First-principles data

## Ca$_{2}$Pd$_{2}$Cd in #15
r²SCAN results
crystallographic density D$_{x}$: 5.95 g/cm^3
formation energy ΔE$_{cp}$ relative to the most competing phases: 12 meV atom⁻¹
atomization energy per atom: 3.36 eV/atom
density of states at the Fermi energy: 0.46 per eV per atom

## MgIn$_{2}$Se$_{2}$S$_{2}$ in #166
r²SCAN+rVV10 results
crystallographic density D$_{x}$: 4.43 g/cm^3
formation energy ΔE$_{cp}$ relative to the most competing phases: 9 meV atom⁻¹
atomization energy per atom: 3.65 eV/atom